## monoclinic InSbO4 (P2_1/c)
r2SCAN results
elastic constant (C46): 8.1 GPa

## orthorhombic Mg4AuIn (Pmmm)
r2SCAN results
elastic constant (C11): 43.4 GPa
elastic constant (C12): 21.1 GPa
elastic constant (C13): 39.0 GPa
elastic constant (C22): 122 GPa
elastic constant (C23): 27.2 GPa
elastic constant (C33): 108 GPa

## CsMo2O2(PO4)(P2O7) (P2/c)
r²SCAN+U results
elastic constant (C44): 53.9 GPa
elastic constant (C55): 19.9 GPa
elastic constant (C66): 6.0 GPa
elastic constant (C15): -9.2 GPa
elastic constant (C25): -9.1 GPa
elastic constant (C35): -18.6 GPa

## monoclinic K2SbB3O8 (P2_1/c)
r2SCAN results
elastic constant (C44): 26.0 GPa
elastic constant (C55): 43.4 GPa
elastic constant (C66): 38.0 GPa
elastic constant (C15): 24.4 GPa
elastic constant (C25): 9.3 GPa
elastic constant (C35): 10.4 GPa

## RuAs3 (P-1)
r2SCAN results
elastic constant (C11): 253 GPa
elastic constant (C12): 72.4 GPa
elastic constant (C13): 48.0 GPa
elastic constant (C22): 258 GPa
elastic constant (C23): 67.3 GPa
elastic constant (C33): 275 GPa

## V3ZnC (Cmcm)
r2SCAN results
elastic constant (C11): 310 GPa
elastic constant (C12): 131 GPa
elastic constant (C13): 143 GPa
elastic constant (C22): 297 GPa
elastic constant (C23): 88.7 GPa
elastic constant (C33): 301 GPa

## triclinic C28H32Br2CuN8O2 (P-1)
r²SCAN+rVV10 results
elastic constant (C44): 6.5 GPa
elastic constant (C55): 4.7 GPa
elastic constant (C66): 4.4 GPa
elastic constant (C14): 2.2 GPa
elastic constant (C15): 0.6 GPa
elastic constant (C16): 1.1 GPa

## orthorhombic LaAgGaAl2 (Imm2)
r2SCAN results
elastic constant (C44): 63.8 GPa
elastic constant (C55): 60.6 GPa
elastic constant (C66): 48.2 GPa